DFT results

At the rVV10 level, C$_{26}$H$_{26}$Br$_2$N$_2$Te$_3$ in P-1, no. 2 (remark: doubtful) shows a hole effective mass m$_h$* harmonically averaged over directions of 2.452 m_0.

At the rMS-RPBEl level, CaLa$_2$Nb$_2$O$_9$ in I4/mmm, no. 139 shows an effective mass of electrons of 0.43 m_0.

At the PET-OMat-S (machine-learned potential) level, AuSn$_2$Sb$_3$ in Cm, no. 8 (chemically ordered, Cm) shows a formation energy from the elements of 0.00 eV per atom.

At the DFT-r2SCAN level, TiVRh in P2/c, no. 13 (pressurized to 20 GPa) shows a V/N of 13.1 Å^3/atom.